{"compound": "ordered Mg0.5Zn0.5S", "space_group": "P-4m2, #115", "method": "RPA on RPBE's orbitals, for r2SCAN's lowest face", "surface energy by the RPA [J/m²]": 0.65}
{"compound": "Be2C", "space_group": "Fm-3m", "method": "RPA on RPBE's orbitals, for r2SCAN's lowest face", "surface energy by the RPA [J/m²]": 1.61}
{"compound": "erbium cobalt aluminum germanide (Er2CoAl4Ge2)", "space_group": "I4/mmm, #139", "method": "RPA on RPBE's orbitals, for r2SCAN's lowest face", "surface energy by the RPA [J/m²]": 1.20}
{"compound": "magnesium tungsten oxide (Mg3WO6)", "space_group": "R3, #146", "method": "RPA on RPBE's orbitals, for r2SCAN+rVV10's lowest face", "surface energy by the RPA [J/m²]": 1.08}